Calculated properties

| Crystal | Symmetry | System | Method | Remark | Result |
|---|---|---|---|---|---|
| TiMo₂RuN₂ | No. 44 | - | GGA-PBE | - | calculated band gap 0.0 eV |
| YFeNi3Pt | P-6m2 | - | MACE-MPA-0 (machine-learned potential) | - | volume per atom 15 Å3/atom |
| BiSbSeTe₂ | - | freestanding sheet, two layers, turned 180°, Te over Bi | PBE+D3(BJ) | - | calculated minimum direct band gap 0.524 eV |
| InGaTe2 | - | sheet, two layers, parallel, Te over Te | vdW-DF-cx | doubtful | conduction band minimum below the vacuum level 3.9 eV |